When GaNbPd2 [P4/mmm] is calculated with DFT-r2SCAN, the single-crystal elastic constant C11 is 273 GPa, the single-crystal elastic constant C12 is 124 GPa, the single-crystal elastic constant C13 is 166 GPa, the single-crystal elastic constant C33 is 238 GPa, the single-crystal elastic constant C44 is 101 GPa and the single-crystal elastic constant C66 is 52.5 GPa.